Computed values

compound & space group & method & result & experiment \\
\hline
Cm2Fe3Ge & No. 166 & DFT (r2SCAN) & density 11.67 g/cm³; energy above the convex hull of competing phases 186 meV/atom; cohesive energy 4.40 eV per atom; density of states at the Fermi level 0.32 per eV per atom & - \\
Ag4Al & No. 87 & DFT (r2SCAN) & density 9.08 g/cm³; energy above the convex hull of competing phases 36 meV/atom; cohesive energy 3.04 eV per atom; density of states at the Fermi level 0.27 per eV per atom & - \\
YTa6O12 & No. 44 & DFT (r2SCAN) & density 9.68 g/cm³; energy above the convex hull of competing phases -26 meV/atom; cohesive energy 7.51 eV per atom; density of states at the Fermi level 0.11 per eV per atom & - \\
Fe7Ni8Ga & No. 139 & DFT (r2SCAN) & density 8.57 g/cm³; energy above the convex hull of competing phases 16 meV/atom; cohesive energy 4.67 eV per atom; density of states at the Fermi level 0.57 per eV per atom & - \\
hexagonal hafnium diboride & - & DFT (r2SCAN) & density 11.21 g/cm³; energy above the convex hull of competing phases -271 meV/atom; cohesive energy 7.32 eV per atom; density of states at the Fermi level 0.09 per eV per atom & density = 11.2 g/cm³ (AlB2 type, X-ray density), cohesive energy = 7.24 eV per atom (hexagonal, atomization energy from thermochemical data at 298 K) \\
ScTaCN & No. 129 & DFT (r2SCAN) & density 9.36 g/cm³; energy above the convex hull of competing phases -3 meV/atom; cohesive energy 7.54 eV per atom; density of states at the Fermi level 0.15 per eV per atom & - \\
HfGeBr4Cl2 & P1 & DFT (r2SCAN) & density 4.10 g/cm³; energy above the convex hull of competing phases 9 meV/atom; cohesive energy 3.65 eV per atom & - \\
LaAgO3 & No. 167 & DFT (r2SCAN) & density 7.26 g/cm³; energy above the convex hull of competing phases 122 meV/atom; cohesive energy 4.93 eV per atom; density of states at the Fermi level 0.15 per eV per atom & - \\
PbGe2Te4 & No. 166 & rev-vdW-DF2 & density 6.98 g/cm³; energy above the convex hull of competing phases 75 meV/atom; density of states at the Fermi level 0.68 per eV per atom & - \\
Cu2(NH3)4SO4 & No. 114 & r2SCAN+U & density 2.25 g/cm³; energy above the convex hull of competing phases 13 meV/atom & - \\
Rb2CdGe & Cmcm & DFT (r2SCAN) & density 3.95 g/cm³; energy above the convex hull of competing phases -19 meV/atom; cohesive energy 1.80 eV per atom & - \\
Ba2YAlO5 & No. 14 & DFT (r2SCAN) & density 5.40 g/cm³; energy above the convex hull of competing phases -8 meV/atom; cohesive energy 6.23 eV per atom & - \\